DFT results

Sc4MgRu3 (space group #123) / DFT-r2SCAN / bulk modulus K: 116 GPa
SnGe4Te4Se (space group #160) / r2SCAN+rVV10 / bulk modulus K: 38 GPa
Ba2TaAs3 (space group #63) / r2SCAN+rVV10 / bulk modulus K: 53 GPa
ErAuPb (space group #216) / DFT-r2SCAN / bulk modulus K: 84 GPa